Compound & Symmetry & Method & Formation energy per atom [eV atom⁻¹] \\
\hline
NiCu₆Ge & P-6m2, no. 187 & PBEsol & 0.0 \\